ordered BeGeP0.5As1.5 [C2, no. 5]
functional: DFT (PBEsol)
ΔHf: -0.18 eV per atom

LaY2Ni9 [R-3m]
functional: DFT (PBEsol)
ΔHf: -0.38 eV per atom

BaRuIrGe2 [I-4m2, no. 119]
functional: BLYP
remark: doubtful: it includes the strain energy of another functional's geometry
ΔHf: -0.52 eV per atom

La2YIn3Te6 [C2/m, no. 12]
functional: DFT (PBEsol)
ΔHf: -0.98 eV per atom

Fr3Cu3Sb2 [R-3m]
functional: N12
ΔHf: -0.08 eV per atom

Ti2Co3NiAl10 [Amm2, no. 38]
functional: r2SCAN+rVV10
ΔHf: -0.50 eV per atom

Mg2ZnS2Se [Cmc21, no. 36]
functional: SCAN+rVV10
remark: doubtful: it includes the strain energy of another functional's geometry
ΔHf: -1.37 eV per atom

Ca2Zn7Cu5Ge4 [Fmm2, no. 42]
functional: hybrid DFT (HSE06)
ΔHf: -0.21 eV per atom

U2Ir2Sn [P4/mbm, no. 127]
functional: MACE-MPA-0 (machine-learned potential)
ΔHf: -0.50 eV per atom

ordered InP0.25As0.25Sb0.5 [Amm2, no. 38]
functional: DFT (PBEsol)
ΔHf: -0.10 eV per atom

Al2O3 [P63/mmc, no. 194]
functional: r2SCAN+D3(BJ)
ΔHf: -3.25 eV per atom
measured: Al2O3 (α, R-3c): formation enthalpy -1675.7 kJ/mol, or -3.4735 eV/atom

YCo2Ni2Sn6 [Fmm2]
functional: DFT (PBEsol)
ΔHf: -0.34 eV per atom